According to r2SCAN+rVV10, BN (#194) (layered hexagonal structure, in tension along [2-1-10], other stresses relaxed) (remark: past the first instability in r2SCAN+rVV10) has a volume change at 25% tensile strain of 14.7 %, a volume change at 27.5% tensile strain of 15.3 %, a volume change at 30% tensile strain of 16.0 %, a volume change at 32.5% tensile strain of 15.9 %, a volume change at 35% tensile strain of 15.3 % and a volume change at 37.5% tensile strain of 14.4 %. At the DFT-r2SCAN level, NbN (#225) (in compression along [111], other stresses relaxed) (remark: in r2SCAN the structure is unstable, or nearly so, even before it's strained) shows a change in volume when compressed to 20% strain of -4.1 %. According to DFT-r2SCAN, MgAl₂O₄ (#227) (spinel structure, in shear on (111) along [11-2], other stresses relaxed) has a shear-induced dilatation at 21% shear strain of -1.7 %, a shear-induced dilatation at 24.5% shear strain of -2.4 %, a shear-induced dilatation at 28% shear strain of -2.9 % and a shear-induced dilatation at 31.5% shear strain of -3.3 %. At the DFT-r2SCAN level, PtAl₂ (#225) (fluorite-type structure, in shear on (001) along [110], other stresses relaxed) (remark: past the first instability in r2SCAN) shows a shear-induced dilatation at 10.5% shear strain of -0.2 %, a shear-induced dilatation at 14% shear strain of -0.3 %, a shear-induced dilatation at 17.5% shear strain of -0.6 %, a shear-induced dilatation at 21% shear strain of -1.0 %, a shear-induced dilatation at 24.5% shear strain of -1.5 % and a shear-induced dilatation at 28% shear strain of -2.0 %. According to DFT-r2SCAN, SnO₂ (#136) (rutile-type structure, in tension along [100], other stresses relaxed) has a volume change at 1% tensile strain of 0.3 %, a volume change at 2.5% tensile strain of 0.6 %, a volume change at 5% tensile strain of 1.2 %, a volume change at 7.5% tensile strain of 1.8 %, a volume change at 10% tensile strain of 2.3 % and a volume change at 12.5% tensile strain of 2.9 %.